PBEsol ΔSCF on r2SCAN geometries run on monoclinic HfO2 [P21/c], In on Hf's site next to interstitial Cu, charge 0, atom: Cu with 5 O at 1.98 to 2.32 Å, 1 In at 2.46 Å and 2 Hf at 2.66 to 2.80 Å, part of the defect (remark: such values missed their lab check, which had only other elements) finished: Cu 2p BE shift referenced to the copper-on-hafnium defect with charge -3 = 2.45 eV
HSE06 ΔSCF on r2SCAN geometries run on zinc-blende GaAs [F-43m], Cu on Ga's site next to S on As's site, charge -1, atom: Cu with 1 S at 2.35 Å and 3 As at 2.37 Å, part of the defect (remark: such values missed their lab check, which had only other elements; one k-point can split like atoms by about 0.3 eV) finished: Cu 2p BE shift referenced to the copper-on-gallium defect with charge -2 = 0.29 eV
r2SCAN ΔSCF run on alpha-Al2O3 [R-3c], Ca on Al's site next to interstitial Cu, charge 0, atom: Cu with 6 O at 2.01 to 2.13 Å and 2 Al at 2.17 to 2.29 Å, part of the defect (remark: such values missed their lab check, which had only other elements) finished: Cu 2p BE shift referenced to the copper-on-aluminum defect with charge -2 = 2.44 eV, initial-state term of ΔEB(Cu 2p) (reference: Cu on the Al site, defect charge -2) = 2.39 eV, final-state relaxation contribution to the Cu 2p BE shift (reference: Cu on the Al sublattice at charge -2) = 0.05 eV